DFT results

Crystal	System	Theory	Remark	Largest inscribed sphere radius at 24% strain, with atoms treated as points [Å]	Largest lateral slip between neighbouring atoms (at 24% strain) [Å]
Σ11 (113)[1-10] symmetric tilt grain boundary in fcc Cu	pulled along its normal at 0 K with the lateral lattice held, 22-site bicrystal 2.5 Å across at its narrowest with boundaries 12 Å apart, 450 eV cutoff, strain counted from the clean bicrystal's length	r²SCAN	not fully relaxed	2.4	1.3